Calculated properties

Compound  Method  Remark  Result
P6/mmm VB2(10-12) contact on F-43m CdSe(110)  r2SCAN+rVV10 with HSE06 band edges  this method failed a lab check: a barrier's change between two metals on one substrate  n-type Schottky barrier -0.295 eV; p-type Schottky barrier 1.69 eV
Pnma MoGe2(100) contact on P21/c La2SiO5(010)  r2SCAN+rVV10 with HSE06 band edges  this method failed a lab check: a barrier's change between two metals on one substrate  n-type Schottky barrier 2.86 eV; p-type Schottky barrier 3.38 eV
Fm-3m Au(110) on Pbca PdS2(001)  r2SCAN+rVV10 with HSE06 band edges  this method failed a lab check: a barrier's change between two metals on one substrate  n-type Schottky barrier 0.310 eV; p-type Schottky barrier 0.596 eV
P6/mmm TaB2(10-12) contact on Fm-3m K2PtCl6(100)  r2SCAN+rVV10 with HSE06 band edges  this method failed a lab check: a barrier's change between two metals on one substrate  n-type Schottky barrier 0.219 eV; p-type Schottky barrier 2.71 eV
ZrSi2 in contact with BAs(001)  r2SCAN with HSE06 band edges  this method failed a lab check: a barrier's change between two contacts on one III–V crystal; this method failed a lab check: a barrier's change between two nitrides or other such compounds on Si or Ge  n-type Schottky barrier 1.30 eV; p-type Schottky barrier 0.457 eV
P6/mmm HfB2(11-20) on I4/mcm KN3(112)  r2SCAN+rVV10 with HSE06 band edges  this method failed a lab check: a barrier's change between two metals on one substrate  n-type Schottky barrier 2.22 eV; p-type Schottky barrier 3.30 eV
Fm-3m Au(100) on P42/mnm ZnSb2O6(100)  r2SCAN+rVV10 with HSE06 band edges  this method failed a lab check: a barrier's change between two metals on one substrate  n-type Schottky barrier -0.0564 eV; p-type Schottky barrier 2.87 eV
Cmcm HfSi2(010) on P2/c Lu2WO6(101)  r2SCAN+rVV10 with HSE06 band edges  this method failed a lab check: a barrier's change between two metals on one substrate  n-type Schottky barrier 0.437 eV; p-type Schottky barrier 4.30 eV
P-6m2 NbN(10-11) contact on Pnma Sr2Sn(001)  r2SCAN+rVV10 with HSE06 band edges  this method failed a lab check: a barrier's change between two metals on one substrate  n-type Schottky barrier 0.565 eV; p-type Schottky barrier -0.0374 eV
Tl(0001) on YVO4(100) (zircon structure)  r2SCAN+rVV10 with HSE06 band edges  -  n-type Schottky barrier 0.252 eV
Yb3Si5 in contact with BeTe(110)  r2SCAN with HSE06 band edges  this method failed a lab check: a barrier's change between two contacts on one III–V crystal; this method failed a lab check: a barrier's change between two nitrides or other such compounds on Si or Ge  n-type Schottky barrier 1.94 eV; p-type Schottky barrier 0.472 eV
Y3Si5 in contact with ZnSe(110)  r2SCAN with HSE06 band edges  this method failed a lab check: a barrier's change between two contacts on one III–V crystal; this method failed a lab check: a barrier's change between two nitrides or other such compounds on Si or Ge  n-type Schottky barrier 0.815 eV; p-type Schottky barrier 1.48 eV